At the BEEF-vdW level, a neutral Zn-on-Pt antisite in RhPt2Zn (space group Cmmm) (32-atom cell) shows an electronic DOS in a window of about ±0.4 eV centered on the Fermi energy of 0.751 states/eV per atom.